Compound, Case, Theory, Remark, Result
TS for inward diffusion of N at Sc-terminated ScSi(010), "axes c < a < b, 1.7 N atoms/nm², between its most stable site on the surface and that up to 2.15 Å deep", rev-vdW-DF2, -, vertical position of N above the clean surface's outermost atoms -1.26 angstrom; closest nitrogen–silicon contact distance 1.74 angstrom; closest nitrogen–scandium contact distance 1.98 angstrom; q_Bader(N) -2.07 e
atomic nitrogen occupying a subsurface interstice of nickel/silicon-terminated NiSi(010), "axes b < a < c, the most weakly bound atom of an adsorbed layer of 10.4 N atoms/nm² (6 per cell), with the others left on the surface, most stable site up to 2.15 Å deep", rev-vdW-DF2, "a host atom moved far off its site; metastable, as a structure with a displaced host atom lies lower", vertical position of N above the clean surface's outermost atoms -1.66 angstrom; closest nitrogen–silicon contact distance 1.82 angstrom; closest nitrogen–nickel contact distance 2.00 angstrom; distance from N to its nearest N neighbor in the adlayer 2.56 angstrom; q_Bader(N) -1.98 e
saddle-point configuration for an inward N hop at the Mo(111) surface, "the most weakly bound atom of an adsorbed layer of 5.8 N atoms/nm² (3 per cell), with the others left on the surface, between its most stable site on the surface and that up to 2.15 Å deep", rev-vdW-DF2, -, vertical position of N above the clean surface's outermost atoms -1.85 angstrom; closest nitrogen–molybdenum contact distance 1.93 angstrom; distance from N to its nearest N neighbor in the adlayer 3.15 angstrom; q_Bader(N) -1.32 e